Formula & Case & Functional & Remark & Result \\
\hline
the reaction SiBr4* → SiBr3* + Br* on Si-terminated TaSi2(10-12) & - & rev-vdW-DF2 & this method missed its lab check & E_a from the adsorbed reactant 0.32 eV; apparent activation energy relative to the gas-phase reactant -0.20 eV \\
wurtzite AlN with La on 8.33% of the cation sites & stress-free, one quasi-random Al44La4N48 cell, single domain & LDA & the same calculation in r2SCAN+rVV10 missed its lab check & d33 7.4 pm/V; d31 -3.2 pm/V; d15 -5.4 pm/V; d33,f with in-plane substrate clamping, along c 5.15 pm/V \\
β-Ga2O3 (C2/m) with Ta on 2.5% of the Ga sites (9.5×10²⁰ cm⁻³) & periodic array of neutral dopants, site beside 6 O, at the undoped r2SCAN lattice, no spin-orbit coupling & r2SCAN & not checked against measurements & calculated bandgap of the undoped material 2.964 eV \\
amorphous In-Ga-Zn oxide (In:Ga:Zn = 10:1:1) & O atom (neighbours Ga at 1.88 Å (which has 4 O), In at 2.14 Å (6 O), In at 2.22 Å (5 O), In at 2.24 Å (6 O)), defect-free, quenched sample 1, 1 eV broadening, energy scale calibrated to ZnO's measured peak & r2SCAN with half a core hole & not checked against measurements; a learned potential made the glass & oxygen K-edge photoabsorption cross section at peak 1 of 2 1.08 Mb; O K-edge XAS peak cross-section (peak 2 of 2) 1.06 Mb \\